Compound & Space group & Functional & Result \\
\hline
TiMn$_2$N & P4/mmm, #123 & r2SCAN+rVV10 & mass density 6.26 g/cm³; formation energy ΔE$_{cp}$ relative to the most competing phases 51 meV atom⁻¹; cohesive energy (E$_{coh}$) 5.12 eV per atom; Fermi-level density of states 0.57 per eV per atom \\
GdPa$_4$N$_5$ & P4/nmm, #129 & r²SCAN & shear modulus μ 101 GPa; elastic modulus (E) 262 GPa \\
Pb$_3$WO$_6$ & R3, #146 & HSE06 & calculated E$_g$ (direct) 3.14 eV \\
NaPt$_4$Si$_3$ & P4/mmm, #123 & r²SCAN & total magnetic moment per atom 0.0 μB per atom \\